Simulation summary

Calculations on H scission step BH2OC(CF3)(CHC(CF3)(O))* → BHOC(CF3)(CHC(CF3)(O))* + H* on the (0001) facet of Ru with optB88-vdW//rev-vdW-DF2 (remark: the same calculation in rev-vdW-DF2 missed its lab check; DFT didn't follow the whole path) yield a forward activation barrier from the adsorbed reactant of 0.09 eV and an apparent activation energy relative to the gas-phase reactant of -2.96 eV.

Calculations on the reaction Ni(iPr-amd)2* → Ni(CH3CH(CH3)NC(CH3)NC(CH3)CH3)(iPr-amd)* + H* on Al/Ni-terminated NiAl(110) (iPr-amd: N,N'-diisopropylacetamidinate) with r²SCAN+rVV10//rev-vdW-DF2 (remark: the same calculation in rev-vdW-DF2 missed its lab check) yield a forward activation barrier from the adsorbed reactant of 1.13 eV and an apparent activation energy relative to the gas-phase reactant of -1.10 eV.

Calculations on loss of one N atom from adsorbed CH2N to the surface, forming CH2* and N*, on Si-terminated NbSi2(10-12) with optB88-vdW//rev-vdW-DF2 (remark: the same calculation in rev-vdW-DF2 missed its lab check; the surface itself rearranges) yield a forward activation barrier from the adsorbed reactant of 0.89 eV.

With RPBE//rev-vdW-DF2, we obtain for the reaction Cu(Me-amd)* → Cu(CH3NC(CH3)NCH2)* + H* on Al-terminated θ-CuAl2(001) (Me-amd: N,N'-dimethylacetamidinate) (remark: the surface itself rearranges) a forward activation barrier from the adsorbed reactant of 1.30 eV and an apparent activation energy relative to the gas-phase reactant of -2.11 eV.

With RPBE//rev-vdW-DF2, we obtain for the surface reaction Al(CH3)2BrCl_ads → Al(CH3)2Cl_ads + Br_ads on Al3Sc(111), Al/Sc termination a forward activation barrier from the adsorbed reactant of 0.16 eV.

With rev-vdW-DF2, we obtain for the reaction Al(C2H5)I* → AlI* + C2H5* on Al-terminated γ-TiAl(110) (remark: this method missed its lab check) a forward activation barrier from the adsorbed reactant of 0.38 eV.

With rev-vdW-DF2, we obtain for the reaction Mo((CH3)3CN)2(N(CH3)2)2* → Mo((CH3)3CN)2(CH3NCH2)(N(CH3)2)* + H* on Mo(110) precovered with 9.1 O per nm² (1.75 nm² cell) (remark: this method missed its lab check on clean surfaces' barriers; the layer rearranges into a higher form than its reference, and a lower one may exist; the barrier may be too high, as the path starts above the reactants' lowest state) a forward activation barrier from the adsorbed reactant of 0.59 eV.

Calculations on the reaction CH3CO* → CH2CO* + H* on Co(0001) with rev-vdW-DF2 (remark: this method missed its lab check) yield a forward activation barrier from the adsorbed reactant of 0.68 eV.

Calculations on RuF4* dissociation to RuF3* + F* over the Ru/Si-terminated CsCl-type RuSi(110) slab with rev-vdW-DF2 (remark: this method missed its lab check; the barrier may be too low, as DFT didn't follow the whole path; the barrier may be far too high, as the path may not begin at the reactant's lowest pose) yield a forward activation barrier from the adsorbed reactant of 0.68 eV.

Calculations on the reaction SiBrN(CH3)2* → N(CH3)2* + SiBr* on Si-terminated TaSi2(10-12) with RPBE//rev-vdW-DF2 yield a forward activation barrier from the adsorbed reactant of 0.30 eV.

Calculations on the dissociation of adsorbed H2O2 into 2 adsorbed OH on Rh(111) with 6.0 preadsorbed CH3C per nm² (in-plane cell area 1.01 nm²) with RPBE//rev-vdW-DF2 yield a forward activation barrier from the adsorbed reactant of 0.20 eV and a transition-state energy relative to the separately adsorbed products of 2.34 eV.

Calculations on CNH2* → NH2* + C* on Si-terminated IrSi(011) (b < a < c setting) with r²SCAN+rVV10//rev-vdW-DF2 (remark: the same calculation in rev-vdW-DF2 missed its lab check) yield a forward activation barrier from the adsorbed reactant of 1.35 eV.

With rev-vdW-DF2, we obtain for TiF2(ads) → TiF(ads) + F(ads) on C54-TiSi2(131) (Si/Ti termination, a < b < c) (remark: this method missed its lab check; the saddle has no imaginary mode on a rigid slab; the surface itself rearranges) a forward activation barrier from the adsorbed reactant of 1.18 eV.

Calculations on the reaction TiCp(NH)* → Ti(Cp)* + NH* on N/Ti-terminated TiN(100) with RPBE//rev-vdW-DF2 (remark: the saddle has no imaginary mode on a rigid slab) yield a forward activation barrier from the adsorbed reactant of 2.21 eV.

With r²SCAN+rVV10//rev-vdW-DF2, we obtain for the reaction Co(tmeda)Cl2* → CoCl2* + tmeda* on Si-terminated CoSi2(111) (tmeda: tetramethylethylenediamine) (remark: the same calculation in rev-vdW-DF2 missed its lab check; the barrier may be far too high, as the path may not begin at the reactant's lowest pose; only an estimate, as no saddle converged) a forward activation barrier from the adsorbed reactant of 0.15 eV and an apparent activation energy relative to the gas-phase reactant of -1.73 eV.

Calculations on the reaction CH3C(CH2)NCHC* → CH2C(CH2)NCHC* + H* on Si-terminated NiSi2(111) with r²SCAN+rVV10//rev-vdW-DF2 (remark: the same calculation in rev-vdW-DF2 missed its lab check) yield a forward activation barrier from the adsorbed reactant of 0.65 eV.

With rev-vdW-DF2, we obtain for the dissociation of adsorbed CNHC into adsorbed CNC and H on Ni(111) (remark: this method missed its lab check) a forward activation barrier from the adsorbed reactant of 1.25 eV.

With rev-vdW-DF2, we obtain for the reaction SiH3I* → SiH2I* + H* on Ni-terminated δ-Ni2Si(100) (axes b < a < c) (remark: this method missed its lab check; it probably has a faster way to split) a forward activation barrier from the adsorbed reactant of 0.01 eV and an apparent activation energy relative to the gas-phase reactant of -2.30 eV.

Calculations on the surface reaction CHNH2_ads → CNH2_ads + H_ads on IrAl(110), Al/Ir termination with r²SCAN+rVV10//rev-vdW-DF2 (remark: the same calculation in rev-vdW-DF2 missed its lab check) yield a forward activation barrier from the adsorbed reactant of 0.89 eV.

Calculations on bond scission in CH2CC* to give CH2C* and C* on a β-Mo2N(001) slab terminated by Mo and N atoms with rev-vdW-DF2 (remark: this method missed its lab check; the program warned about an electronic state) yield a forward activation barrier from the adsorbed reactant of 1.71 eV.

With rev-vdW-DF2, we obtain for the reaction CH3* → CH2* + H* on Si-terminated MnP-type RhSi(011) (axes b < a < c) (remark: this method missed its lab check) a forward activation barrier from the adsorbed reactant of 1.26 eV.

Calculations on loss of one H atom from adsorbed AlHF2 to the surface, forming AlF2* and H*, on Al-terminated Al3Ta(110) with rev-vdW-DF2 (remark: this method missed its lab check; the top lies below the separated reactants or products) yield a forward activation barrier from the adsorbed reactant of 0.59 eV and an apparent activation energy relative to the gas-phase reactant of -1.50 eV.

With RPBE//rev-vdW-DF2, we obtain for F loss from SiF3I* to give SiF2I* and F* on the Si-terminated (10-11) facet of hexagonal-phase MoSi2 (remark: a lower path, on which other bonds change too, may exist; further bonds break past the saddle; the reactant is unbound in this method, so this means little) a forward activation barrier from the adsorbed reactant of 1.43 eV.

Calculations on the reaction Al(C2H5)3* → Al(C2H5)2* + C2H5* on Al-terminated RuAl(100) precovered with 1.9 tmm per nm² (1.07 nm² cell, tmm: trimethylenemethane) with optB88-vdW//rev-vdW-DF2 (remark: the same calculation in rev-vdW-DF2 missed its lab check on clean surfaces' barriers; the barrier may be too high, as the path starts above the reactants' lowest state) yield a forward activation barrier from the adsorbed reactant of 1.07 eV, an apparent activation energy relative to the gas-phase reactant of -0.64 eV and a change in transition-state energy from the clean surface, with both energies relative to the gas of 0.31 eV.